Calculated properties

## pyrite-type PtP2 (space group Pa-3)
DFT-r2SCAN results
shear modulus: 133 GPa
Young's modulus E: 324 GPa

## RbCu2I2Br (space group Imm2)
r²SCAN+rVV10 results
volume: 31.2 Å3/atom

## Zr3GeO8 (space group I-42m)
DFT-HSE06 results
calculated band gap: 5.73 eV

## Cr2Ca3Si3O12 garnet
r²SCAN+U results
energy released on reaction with ice: 0.00 eV per molecule

## Ir4NiW5 (space group Pmma)
r²SCAN, with independent particles results
k_film(365 nm): 3.37
refractive index n of the film at 365 nm: 3.97

## Bi3AsTe3 (space group P21/m)
DFT-HSE06 results
calculated minimum direct band gap: 0.50 eV

## Cd2Ge2AsP3 (space group C2), start: r²SCAN, carriers: holes
G₀W₀@r²SCAN, with spin-orbit coupling where it matters, averaged at 300 K, over all directions results
direction-averaged hole mass from G0W0: 0.30 mₑ

## Mn2FeGa (space group Imm2)
r²SCAN+DMFT at 600 K with a fixed double counting results
relative change in resistivity for a tenfold reduction in the assumed scattering rate: 1 %
thermoelectric power factor S²σ of the paramagnetic phase at 600 K from DMFT: 0.0 μW/(cm K²)
paramagnetic DMFT electronic thermal conductivity at 600 K: 9.2 W/(m·K)

## LaSrC4 (space group I41/amd)
DFT-r2SCAN results
energy width ΔE of the transparent range above the lowest plasmon resonance: 0.65 eV
width of the hyperbolic energy window: 0.18 eV
C* (CIE L*C*h): 40
lightness in CIE L*a*b* colour space: 42
CIELAB a*: 37
yellowness (b*): 15

## SnSe (space group R-3m)
r²SCAN+rVV10 results
calculated minimum direct band gap: 0.16 eV
expt.: SnSe (Pnma): smallest direct gap 1.3 eV (bulk)

## Al4Ga2Ru9Fe2Ta (space group P-1), (1-10) facet
DFT-r2SCAN results
work function φ: 4.50 eV

## TaSe5 (space group Cmcm), (010) facet
r²SCAN+rVV10 results
work function φ: 4.38 eV

## WZnO3F2 (space group Pmma), spin-paired calculation
r²SCANh results
calculated band gap: 0.42 eV

## SnSb2Te4 (space group P2/m)
r²SCAN+rVV10 results
shear modulus: 24 GPa
Young's modulus E: 60 GPa

## WB3 (space group P-3m1)
DFT-r2SCAN results
formation energy from the elements: -0.30 eV atom⁻¹

## HfSc3N3 (space group I-43m)
DFT-r2SCAN results
volume: 13.2 Å3/atom